crystal & space group & system & functional & result \\
\hline
Ga2 Hf3 & P4/mbm & under biaxial strain of +1% in the (001) plane & mBEEF & density of states within about 0.2 eV of the Fermi level 1.017 states/eV per atom; energy relative to the unstrained cell 2.675 meV/atom; mean in-plane stress, positive in tension 1.835 GPa \\
As1 B1 In2 P2 & I-4m2 & - & DFT (PBEsol) & density of states within about 0.2 eV of the Fermi level 0.076 states/eV per atom; shear modulus (Hill average) 32.71 GPa; Young's modulus (Hill average) 86.34 GPa; elastic constant C11 120.9 GPa; elastic constant C12 48.23 GPa; elastic constant C13 61.59 GPa \\